Simulation summary

Crystal & Space group & System & Functional & Remark & Result \\
\hline
O vacancy near the interface of SiO$_{2}$ on the polar faces of Al$_{0.25}$Ga$_{0.75}$N & - & 1.0 Å deep in a-SiO$_{2}$ beyond interface no. 1 (metal-polar Al$_{0.25}$Ga$_{0.75}$N(0001)) & r²SCAN & one site in one model; shallow levels aren't counted; includes a wider rearrangement of the stack & stable charge state at the VBM of Al$_{0.25}$Ga$_{0.75}$N 2 e \\
interstitial oxygen near the interface between amorphous HfO$_{2}$ and the underlying amorphous InGaZnO$_{4}$ & - & 0.7 Å into amorphous InGaZnO$_{4}$ from interface 2, bonded to 1 Hf + 1 In + 1 O at charge +1 and to 2 Hf + 1 In at charge -2 & TASK & one site in one model; the glass itself may hold the carrier; the same calculation in HSE06 missed its lab check & (+1/0) charge transition level above the a-InGaZnO$_{4}$ VBM 0.79 eV \\
RuF adsorbed on Al/Ru-terminated RuAl(110) & - & - & r2SCAN+rVV10//rev-vdW-DF2 & the same calculation in rev-vdW-DF2 missed its lab check; the slab's lower magnetic state isn't used & formation energy referenced to solid Ru and gas-phase HF and H$_{2}$ 0.42 eV \\
gaseous Y(OAc)3 & - & name: tris(acetato)yttrium & B2GP-PLYP-D3(BJ)//ωB97X-D3(BJ) & not checked against measurements; an electronic state is unsure & vertical IP 11.04 eV \\
perovskite compound NaNbO$_{3}$ & - & stress-free, space group Cc & r2SCAN+rVV10 & not checked against measurements & shortest pseudocubic lattice constant 3.894 Å; middle pseudocubic lattice constant 3.897 Å; longest pseudocubic lattice constant 3.897 Å; V/Z 59.13 Å^3; greatest distance of any atom from its ideal site 0.40 Å \\
F-decorated Σ9 (221)[1$\bar{1}$0] symmetric tilt grain boundary in fcc Ir & - & Ir-site substitution, solute areal density 4.51 nm⁻² & PBEsol + spin-orbit coupling + Landauer transport & the same calculation in r2SCAN missed its lab check on pure metals' clean boundaries; the solute changed the boundary's structure; may not be converged & solute-induced increase in specific grain boundary resistance 0.174 fΩ m²; specific resistance 0.846 fΩ m²; mean electron reflection probability 61.3 %; Landauer G/A 0.7247 ×10¹⁵ S/m² \\
amorphous Ga-Zn oxide (Ga:Zn = 1:5) & - & Ga atom (bonded to 4 O at 1.83 to 1.89 Å), defect-free, quenched sample 4 & HSE06 on r2SCAN geometries & such values missed their lab check; a learned potential made the glass & ⁷¹Ga quadrupole coupling C_Q (eQV_zz/h) 15.7 MHz \\
Al$_{3}$Ni$_{2}$ & P$\bar{3}$m1 & bound Cl–vacancy pair, with the vacancy on the Ni site,, Cl coordinated by 4 Al & r2SCAN+rVV10 on rescaled r2SCAN geometries & not checked against measurements; the lowest interstitial has a host atom off its site, which may take a high barrier to reach; in the undisturbed crystal it would dissolve less, bind to vacancies much more strongly and perhaps move faster & interstitial Cl–vacancy binding energy without zero-point correction (positive = attractive) 1.47 eV; E$_{b}$(Cl–vacancy) for interstitial Cl (positive = bound, incl. r²SCAN ZPE) 1.48 eV \\
HfN & Fm-3m & free-standing 0.48 nm thick (110) film, 3 atomic layers, 300 K, current along [001] & RPBE on rescaled r2SCAN geometries & not checked against measurements & ballistic conductance per width G/W at -0.2 eV relative to the Fermi level 2.73 G₀/nm; ballistic conductance per width G/W at -0.1 eV relative to the Fermi level 2.99 G₀/nm; ballistic conductance per width G/W at +0.1 eV relative to the Fermi level 3.76 G₀/nm; ballistic conductance per width G/W at +0.2 eV relative to the Fermi level 3.88 G₀/nm \\
2H-WS$_{2}$:N (P63/mmc, [N] = 3.7×10²⁰ cm⁻³, 1% of S sites) & - & layered bulk crystal, periodic neutral dopants, pristine r2SCAN+rVV10 cell, no SOC & r2SCAN on r2SCAN+rVV10 geometries & the same calculation in HSE06 missed its lab check & calculated hole-induced band gap change in the pristine host (jellium model, equal carrier density) 0.005 eV; conductivity effective mass of the undoped host with an equal hole concentration in jellium 0.713 m_0; unscreened free-carrier plasma energy of the dopant-free host under p-type jellium doping to the same carrier concentration 0.843 eV \\
m-HfO$_{2}$ & - & (Zr$_{Hf}$ + H$_{i}$) complex, charge 0, spin 1/2, about C1 symmetry, nucleus: O with 3 Hf at 2.13 to 2.21 Å and 1 Zr at 2.21 Å, 2.21 Å from the atom with the most spin & PBEsol on HSE06 geometries & this charge is never the stable one & a$_{iso}$(¹⁷O) -0.08 MHz; electron–nuclear dipolar coupling constant T for ¹⁷O (A∥ = A$_{iso}$ + 2T) -2.77 MHz; nuclear quadrupole coupling constant of ¹⁷O -0.76 MHz; Voronoi spin population of the atom 0.035 electrons \\
pristine tetragonal W$_{2}$N (001), isostructural with β-Mo$_{2}$N & - & ordered monolayer of the carboxylic acid C7H6O2 (R-COOH → RCOO* + ½ H2, R = phenyl), 3.64 molecules per square nanometre, with 2 in the computational cell & rev-vdW-DF2 & this kind of calculation missed its lab check; such changes were mostly too negative; a carboxylate has bent over, and binds through its carbon too; a ring has leant over, and binds through its carbons & ΔΦ -1.11 eV \\